Calculated properties

| Crystal | Symmetry | Method | Density of states at the Fermi level with spin-orbit coupling [per eV per atom] |
|---|---|---|---|
| U6Co12Ge4C | Im-3m | DFT (r2SCAN) | 1.11 |
| PuWC2 | Pnma | DFT (r2SCAN) | 0.32 |
| ZnIn6Bi | C2/m | DFT (r2SCAN) | 0.44 |
| La2AuGa12 | P4/nbm | DFT (r2SCAN) | 0.28 |
| Ti2Ni2Sn | P4/mbm | DFT (r2SCAN) | 0.55 |
| Y8P3Te3S | R-3m | r2SCAN+rVV10 | 0.39 |
| SrIn6Sn2 | P4/mmm | DFT (r2SCAN) | 0.41 |
| PdInTiTe3 | P21/m | r2SCAN+rVV10 | 0.41 |